Calculated properties

formula	system	method	remark	result
Ag at the coincidence interface of Cu(111) with two sheets of graphene	one solute atom per 0.66 nm², matched at 12:13 surface cells, rotated by 16.1°, graphene strained by -1.5% and -1.5%	RPBE+D4	not checked against measurements; an idealized interface, with no sites tried inside the graphene	lowest segregation energy, referenced to a substitutional site in bulk Cu (negative values favour segregation) -0.65 eV
Zn at the coincidence interface of Cu(111) with Si-terminated 3C-SiC(111)	substituting on the most open Cu site, one solute atom per 0.72 nm², matched at 13:9 surface cells, rotated by 13.9°, SiC strained by -1.4% and -1.4%	r2SCAN meta-GGA	not checked against measurements; an idealized interface, with no sites tried inside the SiC	solute binding energy relative to a substitutional site in bulk Cu, negative if bound 0.06 eV
Ag solute at the Σ5(310)[001] STGB in fcc Cu	substituting for Cu 1.1 Å from the boundary plane, one solute atom per 0.81 nm²	r2SCAN meta-GGA	this method missed its lab check	solute binding energy relative to a substitutional site in bulk Cu, negative if bound -0.14 eV
interfacial Al at coincident Cu(111)/w-AlN(000-1) (N-terminated)	substituting on the most open Cu site, one solute atom per 0.72 nm², matched at 13:9 surface cells, rotated by 13.9°, AlN strained by -2.2% and -2.2%	r2SCAN meta-GGA	not checked against measurements; an idealized interface, with no sites tried inside the AlN	solute binding energy relative to a substitutional site in bulk Cu, negative if bound -0.87 eV